[TPSS] cubic zirconium mononitride: density of states within about 0.2 eV of the Fermi level = 0.332 states/eV per atom, mean Fermi velocity = 10.20 10⁵ m/s
[WC+SOC] Al2WZn (space group I-4m2), -2% (001) biaxial strain: density of states within about 0.2 eV of the Fermi level = 0.136 states/eV per atom